First-principles data

- Hf2TaMn3(10-10) surface (space group P-3m1), nonmagnetic calculation: DFT-PBEsol work function 3.70 eV
- HfTeS (space group P3m1): vdW-DF-cx theoretical band gap 0.00 eV
- LaCoN3 (space group P21/c): DFT-r2SCAN volume 15.2 Å³/atom
- SrMg2N2 (space group P-3m1): DFT-HSE06 theoretical band gap 2.88 eV
- MnGe2Se4 (space group R-3m): DFT-r2SCAN shear modulus 18 GPa, Young's modulus 46 GPa
- AgGa3As2Te2 (space group P-4m2): r2SCAN+rVV10 lattice thermal conductivity in its best direction at 300 K by the Boltzmann equation in r2SCAN 3.17 W/(m K)
- hcp Hf (space group P63/mmc), (11-20) surface: DFT-r2SCAN work function 3.11 eV; vs measured: Hf (P63/mmc): work function 3.9 eV (commercially pure, 0.2-3% Zr)
- Na5Ca2(10-14) surface (space group R-3m): DFT-PBEsol work function 2.83 eV
- In4SnS8 (space group R3m): HSEsol theoretical band gap 1.32 eV; vs measured: In4SnS8 (cubic, Fd-3m): optical gap 2.08 eV (powder, 298 K, diffuse reflectance Tauc plot)
- SrCa2(PO4)2 (space group R-3m): G0W0 with spin-orbit coupling theoretical band gap 8.74 eV
- Ba3(AsO4)2 (space group R-3m): DFT-r2SCAN bulk modulus 78 GPa
- GdYCo4B4 (space group P4/mmm): r2SCAN+DMFT at 600 K with a fixed double counting (remark: with mostly assumed scattering) paramagnet's electronic thermal conductivity at 600 K by DMFT 33.4 W/(m K)
- MnSn4 (space group I4/mmm): r2SCAN+DMFT at 600 K with a fixed double counting, paramagnetic, with an assumed rate for phonons resistivity at 600 K by DMFT 69 μΩ cm, Seebeck coefficient at 600 K by DMFT 6.8 μV/K
- Zr2SiSb3 (space group P21/m): DFT-r2SCAN net moment 0.00 μB/atom
- ZrZn (space group Pm-3m): phonons alone in r2SCAN, at 300 K mean free path of electrons at 300 K in r2SCAN, with any correction for spin-orbit coupling 20.4 nm, phonon-limited resistivity at 300 K in r2SCAN, with any correction for spin-orbit coupling 28.20 μΩ cm
- Li5Sr3Ag2 (space group P4/mbm): DFT-r2SCAN density 3.00 g/cm³, energy above competing phases 19 meV/atom, cohesive energy 2.00 eV/atom, states at Fermi level 0.53 per eV per atom